Simulation summary

GaAlO$_3$ [Cm], +1.6% biaxial (001) strain at constant perpendicular cell length
functional: PBE
m$_e$*: 0.30 m_e

Sr$_3$Zr$_2$PbO$_9$ [P4/mmm]
functional: PBE
m$_e$*: 0.34 m_e

BaSr2Ti3O9 [Cmmm]
functional: PBEsol
m$_e$*: 0.54 m_e

Cd$_2$MnSeTe$_2$ [Imm2]
functional: LDA
remark: doubtful: the gap is so narrow that the bands may be inverted
m$_e$*: 0.04 m_e